LAK on r²SCAN geometries run on amorphous In-Ga-Zn oxide (In:Ga:Zn = 1:2:1), O atom (neighbours Ga at 1.92 Å (which has 4 O), In at 2.14 Å (4 O), In at 2.17 Å (6 O); 1.97 Å from the defect) at an O vacancy holding one H (charge 0; as H on metal; the missing O was bonded to 1 In and 2 Ga; nearest metals In at 1.7 Å, Ga at 1.8 Å, In at 2.7 Å, Ga at 2.8 Å and Ga at 3.3 Å) (remark: a learned potential made the glass; it may ionize in a larger cell; this form is never the stable one in HSE06) finished: net s spin on the atom (in its PAW sphere) = 0.008 electrons, net p spin on the atom (in its PAW sphere) = 0.082 electrons
ωB97M-V/SMD//B3LYP-D4 with no outer waters run on complexation equilibrium [Co(H2O)6]²⁺ + C5H7O2⁻ ⇌ [Co(C5H7O2)(H2O)4]⁺ + 2 H2O in water, ligand, in any protonation state: acetylacetonate (remark: this method missed its lab check; the method's mean absolute error on like measurements is 8.1 log units) finished: log10 of the binding constant at 25 °C = 14.4, standard Gibbs energy of reaction at 25 °C = -82.3 kJ/mol
ωB97M-V/SMD//B3LYP-D4 with no outer waters run on [Co(H2O)6]²⁺ + C2H6O2 = [Co(C2H6O2)(H2O)4]²⁺ + 2 H2O (aqueous), ligand, in any protonation state: ethylene glycol (remark: this method missed its lab check; the method's mean absolute error on like measurements is 8.1 log units) finished: log10 of the binding constant at 25 °C = 0.7, standard Gibbs energy of reaction at 25 °C = -4.1 kJ/mol
DD-r²SCAN run on rock-salt MgO, point defect P_O, net spin 0 μB at charge +3 and 1 μB at charge +2 (remark: it has rearranged away from the named sites; a lower electronic state was found; one charge is never the lowest (negative U); one vibration describes it poorly; such values missed their lab check) finished: Huang Rhys factor (charge +3, from the geometry of charge +2) = 74, effective phonon energy (charge +3, along the +3/+2 configuration coordinate) = 43 meV, Huang Rhys factor (charge +2, from the geometry of charge +3) = 89, effective phonon energy (charge +2, along the +3/+2 configuration coordinate) = 32 meV
r2SCAN run on AlN (space group P63mc), ordered alloy with Si on 1 of 8 N sites, wurtzite structure, neutral Al8N7Si cell of symmetry P3m1, in shear on (10-10) along [-12-10], other stresses relaxed finished: strain energy (at 21% shear strain) = 91.5 meV/atom, strain energy (at 24.5% shear strain) = 122.7 meV/atom, strain energy (at 26.6% shear strain) = 142.7 meV/atom, strain energy (at 27.4% shear strain) = 149.6 meV/atom, strain energy (at 28% shear strain) = 155.4 meV/atom, strain energy (at 28.9% shear strain) = 163.5 meV/atom
HSE06 run on O_i near the a-HfO2/a-In3GaZn2O8 interface, 5.9 Å into the amorphous HfO2 from interface 1, bonded to 2 Hf + 1 O at charge +2, bonded to 3 Hf at charge -2 (remark: one site in one model; one charge is only metastable; this method missed its lab check; includes rebonding) finished: vertical level above valence band of amorphous In3GaZn2O8 (charge +1 to 0) = 2.60 eV, relaxation energy after the vertical transition (charge +1 to 0) = 4.08 eV, mass-weighted displacement ΔQ between the charge states (+1/0) = 11.6 amu^½ Å
rev-vdW-DF2 run on the reaction Ti(CH3)Cl3* → Ti(CH2)Cl3* + H* on Al-terminated γ-TiAl(110) (remark: this method missed its lab check) finished: activation barrier from the adsorbed reactant = 1.41 eV, energy of the transition state relative to the gas-phase reactant = -0.95 eV
RPBE ΔSCF on r²SCAN+rVV10 geometries run on bare Pnma-NiSi(010) (shortest cell edge along b), surface Si atom (bonded to 4 Ni, and to C of the adsorbate; 0.1 Å above the adsorbate-free surface's top heavy atom) beside intact adsorbed CF, coverage 0.89 per nm² (remark: its lab check passed, but had no case like this; the thin slab distorts; the surface is metastable, as it has a lower form; a bond of the surface opens) finished: core-level Si 2p3/2 binding energy (from the Fermi level, calibrated to one measured line) = 99.27 eV, core-level Si 2p3/2 binding-energy shift (relative to the substrate's own line) = -0.41 eV
DD-RSH-CAM run on tetragonal BaTiO3 (space group P4mm), interstitial Ru (remark: the perfect host is probably unstable at 0 K; a lower state may be missing; less sure for a partly filled d or f shell; this method missed its lab check) finished: transition level above valence band (+4/+3) = 1.24 eV, transition level below conduction band (+4/+3) = 3.12 eV, transition level above valence band (+3/+2) = 2.38 eV, transition level below conduction band (+3/+2) = 1.98 eV, transition level above valence band (+2/+1) = 2.80 eV, transition level below conduction band (+2/+1) = 1.56 eV
rev-vdW-DF2//r²SCAN+rVV10 run on non-crystalline HfO2 with 6.7 surface OH groups per square nanometer, reaction O-H* + Hf(MeCp)2Me(OMe) → O-Hf(MeCp)2(OMe)* + CH4 (Hf(MeCp)2Me(OMe) = methoxo(methyl)bis(methylcyclopentadienyl)hafnium) at a full inhibitor layer of acetylacetone (enol) (bound by Hacac + OH* → C5H7O2* + H2O; 3.3 per nm²), less one molecule per cell,, 1.19 nm² cell (remark: not checked against measurements; an unconfirmed saddle; one patch of a glass that a learned potential made) finished: transition-state energy (relative to the separated reactants) = 1.21 eV, activation barrier (from the adsorbed state) = 1.96 eV, shift of the transition-state energy by the inhibitor (inhibited less uninhibited surface, each at its best site) = 1.61 eV
LDA run on monoclinic (P21/c) ZrO2 with Be on 6.25% of the cation sites and compensating vacancies on 3.12% of the O sites, stress-free, one quasi-random Zr30Be2O62 cell (remark: not checked against measurements) finished: mean optical permittivity = 5.08
rev-vdW-DF2 run on Co/Si-terminated CoSi2(110) with adsorbed CH3CHCC finished: shortest bond from adsorbate C to surface Si = 1.88 Å, shortest bond from adsorbate C to surface Co = 1.92 Å, longest C-C bond length within the adsorbate = 1.53 Å, longest C-H bond length within the adsorbate = 1.11 Å
PW6B95-D3(BJ)//ωB97X-D3(BJ) run on product complex of the gas-phase ligand exchange Ti(N(CH3)2)4 + Al(CH3)3 → Ti(N(CH3)2)3(CH3) + Al(N(CH3)2)(CH3)2, singlet (remark: not checked against measurements) finished: enthalpy at 298 K relative to the separated reactants = -114.4 kJ/mol
DD-PBE0 run on molecular O2 interstitial defect in a-InGaZnO4 cooled at a rate of 3 K ps⁻¹, at a site beside a void where it rests at charge 0 as a triplet O2 molecule, with O bonded to no metal, and O bonded to no metal, Fermi level at the conduction band minimum, against O2 gas (remark: a learned potential made the glass; not checked against measurements, and a related check on crystals missed; without dispersion; one site in one model) finished: formation energy (charge 0) = 1.29 eV, formation energy (charge -1) = 0.18 eV, formation energy (charge -2) = -0.61 eV
ωB97M-V//ωB97X-D3(BJ) run on gas-phase dissociative ionization e⁻ + Ir(thd)(CO)2 → Ir(thd)(CO) + CO⁺ + 2 e⁻, thd: 2,2,6,6-tetramethyl-3,5-heptanedionato (remark: not checked against measurements) finished: thermochemical threshold energy at 0 K = 17.04 eV
scalar-relativistic r²SCAN run on isolated system of one neutral boron atom and one neutral argon atom, lowest electronic state found, positive if the Ar end is positive finished: dipole moment (0.7 Å apart) = -0.85 D, dipole moment (0.8 Å apart) = 3.75 D, dipole moment (0.9 Å apart) = 4.08 D, dipole moment (1 Å apart) = 4.49 D, dipole moment (1.1 Å apart) = 4.88 D, dipole moment (1.2 Å apart) = 5.17 D
r2SCAN run on amorphous In-Ga-Zn oxide (In:Ga:Zn = 2:1:2), O atom (bonded to 2 In and 1 Ga; 2.89 Å from the defect) at an O vacancy (charge +2; the missing O was bonded to 3 In; nearest metals In at 2.2 Å, In at 2.9 Å, In at 3.0 Å, Zn at 3.1 Å and Ga at 3.6 Å) (remark: not checked against measurements; a learned potential made the glass; without the cell's charged background, about 0.2 eV higher per unit of positive charge; with the core hole its sign may differ) finished: initial-state O 1s binding-energy shift (relative to its element's mean in the defect-free film) = 0.41 eV, initial-state O 1s binding-energy shift (relative to the same atom without the defect) = 0.22 eV
DD-RSH-CAM run on 2H-WSe2 (space group P6_3/mmc, no. 194), point defect As_i (remark: a charge may not be stable; a lower state may be missing; may be too deep; a less sure level; this method missed its lab check) finished: transition level above valence band (+2/0) = 0.13 eV, transition level below conduction band (+2/0) = 1.38 eV
HSE06 run on Al on Pt's site in a stack of monoclinic HfO2(010) between Pt(111) electrodes, in the electrode's outer plane at interface 1, at a site bonded to 1 O + 9 Pt, 9.4×10¹³ per cm² (remark: one site in one model; run without spin; a hybrid's energy for a metal is a doubtful reference; not checked against measurements) finished: formation energy at the electrode's Fermi level (against fcc Al and fcc Pt) = -3.48 eV
PBEsol run on P42/nmc Hf0.5Zr0.5O2 containing 12.5 cation% La, 6.25 cation% Ge and compensating vacancies on 3.12% of O sites, stress-free, one quasi-random Hf13Zr13La4Ge2O62 cell (remark: the same calculation in r2SCAN+rVV10 missed its lab check; the tetragonal cell is distorted, and is tetragonal only on average) finished: energy relative to the polar Pca21 phase = -28.4 meV per formula unit
r²SCAN-D4//ωB97X-D3(BJ) run on the gas-phase dissociative ionization e⁻ + 1-C4H8 → allyl + CH3⁺ + 2 e⁻, parent molecule: 1-butene, allyl: allyl radical finished: thermochemical threshold energy at 0 K = 12.88 eV
rev-vdW-DF2 run on CH2NH2(ads) → CHNH2(ads) + H(ads) on Si-terminated tetragonal WSi2(112) (remark: not checked against measurements; the surface itself rearranges) finished: reaction energy (each species adsorbed separately) = 0.25 eV
r²SCAN+SOC + Boltzmann transport with a constant relaxation time run on Li2Rh3B2 (space group Pbam, no. 55), r2SCAN structure, axes c < a < b (remark: the same calculation in r2SCAN missed its lab check on Hall coefficients for a constant mean free path; the mean Hall coefficient's sign depends on the scattering that is assumed) finished: ordinary weak-field Hall coefficient at 295 K (negative if electron-like) (field along a) = 5.63 ×10⁻¹⁰ m³/C, ordinary weak-field Hall coefficient at 295 K (negative if electron-like) (field along b) = 3.82 ×10⁻¹⁰ m³/C, ordinary weak-field Hall coefficient at 295 K (negative if electron-like) (field along c) = -10.6 ×10⁻¹⁰ m³/C, ordinary weak-field Hall coefficient at 295 K (negative if electron-like) (averaged over directions) = -0.370 ×10⁻¹⁰ m³/C
transition-state theory with Eckart tunneling on r²SCAN-D4//ωB97X-D3(BJ) run on gas-phase reaction SiCl(CH3)3 + Si(OH)2(OSiH3)2 → Si(CH3)3(OSi(OH)(OSiH3)2) + HCl, second reactant: a molecular model of a geminal silanol; surface modeled: silica (remark: not checked against measurements) finished: log10 of the rate constant in cm³ molecule⁻¹ s⁻¹ (100 °C, high-pressure limit) = -31.0, log10 of the rate constant in cm³ molecule⁻¹ s⁻¹ (200 °C, high-pressure limit) = -28.0, log10 of the rate constant in cm³ molecule⁻¹ s⁻¹ (300 °C, high-pressure limit) = -26.1, log10 of the rate constant in cm³ molecule⁻¹ s⁻¹ (400 °C, high-pressure limit) = -24.7
ωB97M-V//ωB97X-D3(BJ) run on gas-phase ligand exchange Al(N(CH3)2)3 + BH3 → AlH(N(CH3)2)2 + BH2N(CH3)2 (remark: not checked against measurements) finished: reaction enthalpy at 298 K = -91.8 kJ/mol, Gibbs energy of reaction at 100 °C and 1 bar = -101.9 kJ/mol, Gibbs energy of reaction at 200 °C and 1 bar = -105.1 kJ/mol, Gibbs energy of reaction at 300 °C and 1 bar = -108.2 kJ/mol, Gibbs energy of reaction at 400 °C and 1 bar = -111.4 kJ/mol
r²SCAN with semicore states run on amorphous In-Zn oxide (In:Zn = 5:1), O atom (bonded to 3 In and 1 Zn at 2.07 to 2.20 Å), defect-free, quenched sample 1 (remark: such values missed their lab check; a learned potential made the glass) finished: quadrupole coupling C_Q of ¹⁷O = 3.94 MHz
r²SCAN+rVV10 run on O-adsorbed Ru(10-10) (θ = 17.4 O/nm², initially adsorbate-free surface), removal of one surface atom as Ru(g), 0.92 nm² cell (remark: not checked against measurements; a rebuilt layer, which a real surface needn't reach; an upper bound; r2SCAN+rVV10's magnetism here may be an artefact) finished: removal energy (at the easiest site found, with any ligands taken from the surface) = 8.15 eV
LDA run on Pca21-phase Hf0.5Zr0.5O2 with silicon on 6.25% of its cation sites and charge-uncompensated vacancies on 1.56% of its O sites, stress-free, one quasi-random Hf15Zr15Si2O63 cell (remark: not checked against measurements; uncertain, as one strain is very soft) finished: Hill bulk modulus = 216 GPa, Hill shear modulus = 85 GPa
PBEsol ΔSCF on HSE06 geometries run on (001)-oriented monoclinic HfO2 on amorphous SiO2, O atom (bonded to 1 H at 0.96 Å and 2 Hf at 2.05 to 2.25 Å; bonded to the added H; 0.3 Å into the monoclinic HfO2 from the interface) at an O vacancy with added 2 H (charge +2; 0.1 Å into the monoclinic HfO2 from the interface) in a stack (remark: atoms' shifts narrowly missed their lab check; one small model of the interface) finished: core-level O 1s binding-energy shift (relative to the same atom without the defect) = 2.87 eV, initial-state part of the O 1s shift (relative to the same atom without the defect) = 2.03 eV, final-state (screening) part of the O 1s shift (relative to the same atom without the defect) = 0.84 eV
HSE06 on r²SCAN geometries run on a-InGaZnO (In:Ga:Zn = 4:2:3), In atom (bonded to 6 O; 3.86 Å from the defect) at an O vacancy holding one H (charge +1; as H on metal; the missing O was bonded to 1 In, 1 Ga and 2 Zn; nearest metals Zn at 1.8 Å, Zn at 2.1 Å, In at 2.5 Å, Ga at 2.9 Å and Zn at 3.4 Å) (remark: such values missed their lab check, which had only other elements; a learned potential made the glass) finished: quadrupole coupling C_Q of ¹¹⁵In = -201 MHz
BEEF-vdW on rescaled rev-vdW-DF2 geometries run on Hf in place of one Co atom in the top plane of the ferromagnetic Co(0001) surface (remark: the same calculation in rev-vdW-DF2 missed its lab check on pure metals) finished: substitution energy (Hf taken from solid Hf, Co returned to ferromagnetic solid Co) = -0.52 eV, segregation energy (from the like site 4.0 Å deep, negative if this site is favored) = -0.58 eV
r²SCAN+rVV10//rev-vdW-DF2 run on P2 adsorbed on Rh(111) (remark: the same calculation in rev-vdW-DF2 missed its lab check; a pose with a barely broken bond is lower; some starts fell apart, so it may be short-lived; the slab's lower magnetic state isn't used) finished: formation energy (against PH3(g) and H2(g)) = -3.81 eV